DFT results

[DFT (r2SCAN)] ZnSc6Se3S2 in C2/m, No. 12: closest Zn–Sc contact distance = 2.62 Å, closest Sc–S contact distance = 2.63 Å, closest Sc–Se contact distance = 2.75 Å
[DFT (r2SCAN)] CaZnGa in P63/mmc, No. 194: interband contribution to ε_2 at 0.5 eV = 17, interband contribution to ε_2 at 0.75 eV = 19, interband contribution to ε_2 at 1 eV = 14, interband contribution to ε_2 at 1.25 eV = 14, interband contribution to ε_2 at 1.5 eV = 20, interband contribution to ε_2 at 2 eV = 19
[DFT (r2SCAN)] BaRhIrZn in R3m: number of electrons in occupied 3d states per Zn atom = 10, zinc 3d band centre (filled states only, Fermi level at zero) = -7.44 eV
[r²SCAN shifted to the HSE06 gap] ZnAlAsSe in R3m: calculated E_onset − E_g = 0.14 eV, lowest photon energy with direct absorption coefficient α_dir ≥ 10 μm⁻¹ = 3.72 eV, coefficient of direct absorption for 589 nm light = 0.00 per μm, ideal solar cell efficiency for a 0.5 μm thick absorber with direct absorption only = 11.1 %
[DFT (r2SCAN)] ScTiNi4Ga2 in P-6m2: ε_1 at 633 nm = 4.0, dielectric loss factor ε″ at 633 nm wavelength = 20
[DFT (r2SCAN)] La3Pd4Al7 in C2/m, No. 12: lightness (L*) = 81, CIELAB a* = 2, b* coordinate in CIELAB colour space = 5, CIE 1976 a,b chroma = 5
[r²SCAN+rVV10] CdInPuBr6 in P-31c, No. 163: atomic volume = 35.0 Å³ per atom
[DFT (r2SCAN)] YScIr in C2/m, No. 12: avg. Bader charge (Y) = 1.56 e, avg. Bader charge (Sc) = 1.42 e, avg. Bader charge (Ir) = -2.97 e
[DFT (r2SCAN)] Zr2Au in C2/m, No. 12: avg. Im ε_inter for λ from 800 to 2500 nm = 42
[DFT (r2SCAN)] Y2AgIn2 in C2/m, No. 12: elastic constant C44 = 40.4 GPa, elastic constant C55 = 34.6 GPa, elastic constant C66 = 37.3 GPa, elastic constant C15 = 2.9 GPa, elastic constant C25 = -0.3 GPa, elastic constant C35 = 5.3 GPa
[DFT (r2SCAN)] NpZr3N6 in R-3: E_hull = 0.0 meV/atom, atomization energy per atom = 6.70 eV/atom, ρ_calc = 7.36 g/cm3, SOC-corrected formation energy = -1.710 eV/atom
[r²SCAN+rVV10 shifted to the HSE06 gap] Cu3Ga3Te4Se2 in Cc: refractive index extrapolated to infinite wavelength = 3.13, electronic part of the relative permittivity (ε_el) = 9.82, refractive index at a wavelength of 589 nm = 3.77, long-wavelength refractive-index anisotropy = 0.016, Δn at 589 nm = 0.118, lowest photon energy with direct absorption coefficient α_dir ≥ 1 μm⁻¹ = 1.20 eV
[DFT (r2SCAN)] Au5Sb in C2/m, No. 12: average Bader volume of Au = 18.8 Å3, average Bader volume of Sb = 19.1 Å3
[r²SCAN+rVV10] NaPbLaCl6 in P-31c: formation energy from the elements = -2.15 eV/atom
[DFT (r2SCAN)] Sr2AgSn in P4/mmm: plasma frequency = 4.66 eV, v_F,rms = 8.15 ×10⁵ m/s, interconnect figure of merit ρλ = 19.4 ×10⁻¹⁶ Ω m², minimum plasma frequency = 2.45 eV, plasma frequency along the direction where it is highest = 5.43 eV, product of bulk resistivity and mean free path (ρ_0λ) along the optimal axis = 14.2 ×10⁻¹⁶ Ω m²
[DFT (r2SCAN)] Mg2CuAu3 in Cmmm, No. 65: interband contribution to ε_2 at 0.5 eV = 61, interband contribution to ε_2 at 0.75 eV = 30, interband contribution to ε_2 at 1 eV = 22, interband contribution to ε_2 at 1.25 eV = 20, interband contribution to ε_2 at 1.5 eV = 20, interband contribution to ε_2 at 2 eV = 13
[r²SCAN+U] Tutton salt Rb2Cu(SO4)2·6H2O: abs(C_Q) for Cu = 117 MHz, highest NQR transition frequency for Cu = 62.1 MHz, S-site V_zz = -0.84 ×10²¹ V/m², asymmetry parameter η of the S EFG tensor = 0.63, abs(C_Q) for S = 1.40 MHz, highest NQR transition frequency for S = 0.747 MHz
[DFT (r2SCAN)] LiYOTe in P4/nmm, No. 129: E_hull = 45 meV/atom, atomization energy per atom = 5.14 eV/atom, ρ_calc = 5.12 g/cm3, SOC-corrected formation energy = -2.433 eV/atom
[DFT (r2SCAN)] TlAlSi3O8 in P-1, No. 2: closest Si–O contact distance = 1.59 Å, closest Al–O contact distance = 1.74 Å, closest Tl–O contact distance = 2.92 Å
[DFT (r2SCAN)] Hf2Pt3Au3 in R32, No. 155: atomic volume = 17.4 Å³ per atom
[DFT (r2SCAN)] RaY2Si3O10 in P21/m, No. 11: avg. Bader charge (Ra) = 1.70 e, avg. Bader charge (Y) = 2.31 e, avg. Bader charge (Si) = 3.32 e, avg. Bader charge (O) = -1.63 e
[DFT (r2SCAN)] Mg4RhAu in C2/m, No. 12 (remark: metallic, and in good metals electrons carry most of the heat): B/G ratio = 1.86, longitudinal elastic wave velocity (v_l) = 4.35 km/s, S-wave velocity V_S = 2.44 km/s, average elastic wave velocity v_m = 2.71 km/s, θ_D = 309 K, κ_min = 0.75 W/(m K)
[r²SCAN+rVV10] SrAu2SiTe4 in I222, No. 23: m_e* = 0.35 mₑ
[DFT (r2SCAN)] La2RhIn in Cmcm, No. 63: Fermi-level DOS projected onto La 5d orbitals (per eV per La atom) = 0.72, Fermi-level DOS projected onto La 4f orbitals (per eV per La atom) = 0.075, Fermi-level DOS projected onto Rh 4d orbitals (per eV per Rh atom) = 0.18, Fermi-level DOS projected onto In 5s orbitals (per eV per In atom) = 0.026, Fermi-level DOS projected onto In 5p orbitals (per eV per In atom) = 0.67